DFT results

- a-InGaZnO4, O atom (bonded to 2 In, 1 Ga and 1 Zn; 3.54 Å from the defect) at an O vacancy (charge +2; the missing O was bonded to 2 In and 1 Ga; nearest metals Ga at 2.4 Å, In at 2.5 Å, In at 2.5 Å, Ga at 3.0 Å and Zn at 3.1 Å): LAK on r2SCAN geometries (remark: such values missed their lab check; a learned potential made the glass) ¹⁷O quadrupole coupling C_Q (eQV_zz/h) 3.38 MHz